Simulation summary

## GaHf₄C₂ [Cmcm], nitrogen interstitial
DFT (r2SCAN) results
binding energy of an extra nitrogen atom to the host lattice: 1.58 eV
effective volume of one added nitrogen atom: 9.3 Å³
net spin moment change of the simulation cell after inserting one nitrogen atom: 0.00 μB

## ZrGe₂ [Cmcm], nitrogen interstitial
DFT (r2SCAN) results
binding energy of an extra nitrogen atom to the host lattice: -1.39 eV
effective volume of one added nitrogen atom: 11.4 Å³
net spin moment change of the simulation cell after inserting one nitrogen atom: 0.00 μB

## SrCu2Ga3 [P6/mmm], interstitial N
DFT (r2SCAN) results
binding energy of an extra nitrogen atom to the host lattice: -1.04 eV
effective volume of one added nitrogen atom: 10.6 Å³
net spin moment change of the simulation cell after inserting one nitrogen atom: 0.00 μB

## YGe₆₄ [P4̄3m], nitrogen interstitial
DFT (r2SCAN) results
remark: with the framework broken
binding energy of an extra nitrogen atom to the host lattice: 0.12 eV